{"compound": "Sc3PbB", "space_group": "Pm-3m", "system": "r2SCAN structure", "method": "LAK", "ρ₀λ figure of merit in the constant-mean-free-path approximation [×10⁻¹⁶ Ω m²]": 72.3}
{"compound": "Pd2As", "space_group": "Cmc21", "system": "r2SCAN-optimized geometry with lattice parameters a < c < b", "method": "PBEsol", "ρ₀λ product along a (constant mean free path approximation) [×10⁻¹⁶ Ω m²]": 25.0, "ρ₀λ product along b (constant mean free path approximation) [×10⁻¹⁶ Ω m²]": 25.1, "resistivity–mean free path product for transport along c, constant-λ approximation [×10⁻¹⁶ Ω m²]": 25.5, "resistivity-mean free path product ρλ in the constant-λ approximation (from the orientationally averaged conductivity) [×10⁻¹⁶ Ω m²]": 25.2}
{"compound": "La2Au", "space_group": "Pnma", "system": "r2SCAN-relaxed structure, b < a < c", "method": "HSE06", "ρ₀λ product along a (constant mean free path approximation) [×10⁻¹⁶ Ω m²]": 18.2, "ρ₀λ product along b (constant mean free path approximation) [×10⁻¹⁶ Ω m²]": 16.2, "resistivity–mean free path product for transport along c, constant-λ approximation [×10⁻¹⁶ Ω m²]": 37.8, "resistivity-mean free path product ρλ in the constant-λ approximation (from the orientationally averaged conductivity) [×10⁻¹⁶ Ω m²]": 20.9}
{"compound": "L12 Al3Lu", "space_group": "Pm-3m", "method": "HSE06", "remark": "not checked against measurements", "ρ₀λ figure of merit in the constant-mean-free-path approximation [×10⁻¹⁶ Ω m²]": 13.2}
{"compound": "LuCu2Si2", "space_group": "I4/mmm", "system": "cell and coordinates from the r²SCAN meta-GGA", "method": "r2SCAN", "ρ₀λ product along a (constant mean free path approximation) [×10⁻¹⁶ Ω m²]": 18.1, "resistivity–mean free path product for transport along c, constant-λ approximation [×10⁻¹⁶ Ω m²]": 18.1, "resistivity-mean free path product ρλ in the constant-λ approximation (from the orientationally averaged conductivity) [×10⁻¹⁶ Ω m²]": 18.1}
{"compound": "La2TeI2", "space_group": "R-3m", "system": "cell and coordinates from the r²SCAN meta-GGA", "method": "r2SCAN", "remark": "without dispersion, so weakly bound layers or chains may lie too far apart", "ρ₀λ product along a (constant mean free path approximation) [×10⁻¹⁶ Ω m²]": 24.2, "resistivity–mean free path product for transport along c, constant-λ approximation [×10⁻¹⁶ Ω m²]": 7830, "resistivity-mean free path product ρλ in the constant-λ approximation (from the orientationally averaged conductivity) [×10⁻¹⁶ Ω m²]": 36.3}
{"compound": "C36 TiCr2", "system": "cell and coordinates from the r²SCAN meta-GGA", "method": "r2SCAN", "ρ₀λ product along a (constant mean free path approximation) [×10⁻¹⁶ Ω m²]": 15.7, "resistivity–mean free path product for transport along c, constant-λ approximation [×10⁻¹⁶ Ω m²]": 17.0, "resistivity-mean free path product ρλ in the constant-λ approximation (from the orientationally averaged conductivity) [×10⁻¹⁶ Ω m²]": 16.1}
{"compound": "AuTl2", "space_group": "I4/mcm", "system": "cell and coordinates from the r²SCAN meta-GGA", "method": "LAK", "ρ₀λ product along a (constant mean free path approximation) [×10⁻¹⁶ Ω m²]": 16.7, "resistivity–mean free path product for transport along c, constant-λ approximation [×10⁻¹⁶ Ω m²]": 20.9, "resistivity-mean free path product ρλ in the constant-λ approximation (from the orientationally averaged conductivity) [×10⁻¹⁶ Ω m²]": 17.9}
{"compound": "LuCuAs2", "space_group": "P4/nmm", "system": "cell and coordinates from the r²SCAN meta-GGA", "method": "HSE06", "ρ₀λ product along a (constant mean free path approximation) [×10⁻¹⁶ Ω m²]": 13.7, "resistivity–mean free path product for transport along c, constant-λ approximation [×10⁻¹⁶ Ω m²]": 314, "resistivity-mean free path product ρλ in the constant-λ approximation (from the orientationally averaged conductivity) [×10⁻¹⁶ Ω m²]": 20.1}
{"compound": "LuPdSn", "space_group": "P-62m", "system": "r2SCAN structure", "method": "r2SCAN + spin-orbit coupling", "ρ₀λ product along a (constant mean free path approximation) [×10⁻¹⁶ Ω m²]": 44.8, "resistivity–mean free path product for transport along c, constant-λ approximation [×10⁻¹⁶ Ω m²]": 11.2, "resistivity-mean free path product ρλ in the constant-λ approximation (from the orientationally averaged conductivity) [×10⁻¹⁶ Ω m²]": 22.3}
{"compound": "Ti5Al2C3 MAX phase", "system": "cell and coordinates from the r²SCAN meta-GGA", "method": "r2SCAN", "ρ₀λ product along a (constant mean free path approximation) [×10⁻¹⁶ Ω m²]": 13.8, "resistivity–mean free path product for transport along c, constant-λ approximation [×10⁻¹⁶ Ω m²]": 74.6, "resistivity-mean free path product ρλ in the constant-λ approximation (from the orientationally averaged conductivity) [×10⁻¹⁶ Ω m²]": 18.9}
{"compound": "L12 Pt3Al", "system": "cell and coordinates from the r²SCAN meta-GGA", "method": "LAK", "remark": "the lattice has imaginary phonons at 295 K in one or more functionals", "ρ₀λ figure of merit in the constant-mean-free-path approximation [×10⁻¹⁶ Ω m²]": 10.1}